Computed values

[r2SCAN+rVV10] Si(001) 2×1 surface without co-adsorbates, reaction AsH2* → AsH* + H* (decomposition of an adsorbed fragment; the group's H moves to a surface Si atom that is bonded to its site, and its As atom bonds to a surface Si atom that is bonded to its site) at neighbouring atoms of two dimers in one row (Si-AsH2 and Si-H), 2.36 nm² slab cell (remark: a state with two lone dangling bonds may have a lower, spin-polarized form; the reference surface isn't in its lowest form): length of the new H-Si bond in the product = 1.50 Å, length of the new As-Si bond in the product = 2.39 Å
[r2SCAN+rVV10] otherwise clean Si(001)-2×1 with one C atom in the nearest top site of the same kind that isn't bonded to the site, reaction SiH2* → SiH* + H* (decomposition of an adsorbed fragment; the group's H moves to a surface Si atom that is two bonds from its site) bridging the two atoms of one dimer (Si and Si), 2.36 nm² slab cell (remark: the path was followed in a higher electronic state): length of the new H-Si bond in the product = 1.49 Å
[r2SCAN+rVV10] amorphous Si3N4 film surface with NH2 and NH site densities of 4.3 and 4.3 nm⁻², respectively, reaction C6H5S* + H2 → PhSH + H* at a full inhibitor layer of benzenethiol (bound by PhSH + NH2* → C6H5S* + NH3; 3.4 per nm²), lateral cell area: 1.16 nm² (remark: its edge-sharing tetrahedra may be unusually reactive; one patch of a glass that a learned potential made; the slab has a lower form): length of the new H-Si bond in the product = 1.48 Å
[r2SCAN+rVV10] otherwise clean Si(001)-2×1 with one P atom in the nearest top site of the same kind that isn't bonded to the site, reaction SiH3* → SiH2* + H* (decomposition of an adsorbed fragment; the group's H moves to a surface Si atom that is three or more bonds from its site, and its Si atom bonds to a surface Si atom that is two bonds from its site) at the two atoms of one dimer (Si-SiH3 and Si-H), 2.36 nm² slab cell (remark: a bare dimer is flat rather than buckled in some state): length of the new H-Si bond in the product = 1.49 Å, length of the new Si-Si bond in the product = 2.41 Å
[r2SCAN+rVV10] Cl-covered Si0.5Ge0.5(100)-(2×1) in which both atoms of every dimer carry one Cl each, reaction Cl* + B2H6 → H* + B2H5Cl, lateral cell area: 1.22 nm² (remark: one random arrangement of the alloy): length of the new H-Si bond in the product = 1.49 Å